Calculated properties

r²SCAN run on Hf6C5 (C2/m) finished: number of electrons in occupied 5d states per Hf atom = 2.8, number of electrons in occupied 2p states per C atom = 3.4, barycentre of the filled part of the C 2p band referenced to the Fermi energy = -3.24 eV